Calculated properties

Calculations on HfN(100) covered by Th(100) with r²SCAN+rVV10 yield a work of separation (WoS) of 2.17 J/m², a shortest distance across the interface of 2.77 Å and a ΔΦ (Th relative to HfN) of 1.26 eV.

With r²SCAN+rVV10, we obtain for cubic HfO2(111) covered by hexagonal MoTe2(0001) a work of separation (WoS) of 0.498 J/m², a shortest distance across the interface of 3.43 Å and an interface dipole Δ of -0.521 eV.

Calculations on Cu2ZnGeS4(110) covered by LiCl(100), lattice match 2 with r²SCAN+rVV10 yield a work of separation (WoS) of 0.250 J/m², a shortest distance across the interface of 2.33 Å and an interface dipole Δ of -0.851 eV.

Calculations on the tungsten carbide-structured TaN(10−10)–Fe(110) interface with r²SCAN+rVV10 yield an interfacial cleavage energy of 3.26 J/m², a min(W_sep, 2γ_metal) of 3.26 J/m², a contact angle of 81.4 ° and an equilibrium interfacial distance d0 of 1.73 Å.

Calculations on Ga2Te5(100) covered by MgI2(0001) with r²SCAN+rVV10 yield a work of separation (WoS) of 0.162 J/m², a shortest distance across the interface of 3.93 Å and an interface dipole Δ of -0.117 eV.

Calculations on BeSe(110) covered by AlSb(110) with r²SCAN+rVV10 yield a work of separation (WoS) of 0.239 J/m², a shortest distance across the interface of 2.39 Å and an interface dipole Δ of -0.128 eV.

With r²SCAN+rVV10, we obtain for I-42d ZnSiAs2(110) on Pbca ZnAs(010) a work of separation (WoS) of 1.10 J/m², a shortest distance across the interface of 2.32 Å and an interface dipole Δ of 0.157 eV.

With r²SCAN+rVV10, we obtain for Ac2O3(0001) covered by Sr2PdO3(001) a work of separation (WoS) of 1.21 J/m², a shortest distance across the interface of 2.44 Å and an interface dipole Δ of -1.61 eV.

Calculations on BeO(10-10) covered by TaC(100), lattice match 2 with r²SCAN+rVV10 (remark: this method failed a lab check: work of separation) yield a work of separation (WoS) of 0.774 J/m².

With r²SCAN+rVV10, we obtain for KNbO3(010) covered by β-W(110) (remark: this method failed a lab check: work of separation) a work of separation (WoS) of 1.78 J/m².

With r²SCAN+rVV10, we obtain for P63/mmc AuSn(10-11) on P42/mnm SnO2(110) (remark: this method failed a lab check: work of separation) a work of separation (WoS) of 1.36 J/m².

Calculations on SrF2(111) covered by Nb6C5(110) with r²SCAN+rVV10 (remark: this method failed a lab check: work of separation) yield a work of separation (WoS) of 1.08 J/m².